Simulation summary

PBEsol gives the −2.4%-strained GaN channel containing indium in plane 3, under an 11 ML aluminum nitride barrier capped with NbC (remark: planes in order from the GaN) a sheet density of 18.9 10¹²/cm², a least buckling of a nitride plane of 0.60 Å, a depth of the electron gas of 5.76 Å and a subband splitting of 1.18 eV.
r2SCAN+rVV10 predicts that the (0001) surface of K2BaTe2 (space group P-3m1) has a surface energy of 0.19 J/m².
r²SCAN gives CsBS2 (space group No. 187) a net magnetic moment of 0.00 μB per atom.
HSE06 defect energies with mass action gives niobium-doped WS2 with a dopant concentration of 10^20.7 cm⁻³, grown at 1100 °C and anion share 0.8 a log10 of the holes per cm³ of 20.70, a log10 of the solubility per cm³ of 20.66 and a supersaturation of 0.0325 eV.
PBEsol gives CaZnSi (space group No. 194) a density of 3.63 g/cm³ and a states at Fermi level of 0.18 per eV per atom.
r2SCAN+rVV10 predicts that YHSe (space group No. 187) has a volume of 16.5 Å³ per atom.
r2SCAN predicts that magnesium-doped GaAs with a dopant concentration of 10^16.7 cm⁻³, grown at 900 °C and anion share 0.6 has a log10 of the holes per cm³ of 16.69, an acceptor level of 0.0208 eV, a log10 of the compensating charge per cm³ of 13.37 and a supersaturation of -1.06 eV.
LDA (charged gate) gives H|Ge1Si1|H at +1% strain with 6×10¹² holes per cm² a Stark shift of the gap of 9 meV, a gate voltage of -0.754 V and a capacitance-equivalent thickness of 1.74 nm.